Calculated properties

With GGA-PBEsol, we obtain for Mg substituting for Ti (8-fold site) in Ti5Ge3 (P63/mcm) (1 in 20) a DOS near EF (about ±0.4 eV) of 0.752 states/eV per atom.
With WC, we obtain for B2 RhAl (Pm-3m) a DOS near EF (about ±0.4 eV) of 0.302 states/eV per atom.